## a shorted capacitor of tetragonal (P4mm) PbTiO3 (001) between Pt(001) electrodes, 21 cation planes thick, ending in TiO2, fcc Pt strained to fit the film, abrupt single-domain model, planes counted from the interface that the polarization points away from
r2SCAN+rVV10 results
remark: not checked against measurements
LDOS at E_F (cation plane 1): 0.052 per eV per cation
LDOS at E_F (cation plane 2): 0.0041 per eV per cation
LDOS at E_F (cation plane 3): 0.0016 per eV per cation
LDOS at E_F (cation plane 4): 7.5e-05 per eV per cation
LDOS at E_F (cation plane 5): 3.4e-05 per eV per cation
LDOS at E_F (cation plane 6): 3e-06 per eV per cation

## short-circuited TaC(111)/HfO2(001)/TaC(111) capacitor with a polar Pca2_1 film and Ta-terminated electrodes, 8 cation planes thick, rocksalt TaC coherently strained to the film, sharp interfaces, no domain walls, polarization with respect to cubic fluorite, plane number increasing across the film in the polarization direction
r2SCAN+rVV10 results
remark: not checked against measurements
LDOS at E_F (cation plane 1): 0.31 per eV per cation
LDOS at E_F (cation plane 2): 0.011 per eV per cation
LDOS at E_F (cation plane 3): 0.00061 per eV per cation
LDOS at E_F (cation plane 4): 5.4e-05 per eV per cation
LDOS at E_F (cation plane 5): 6.3e-05 per eV per cation
LDOS at E_F (cation plane 6): 0.00092 per eV per cation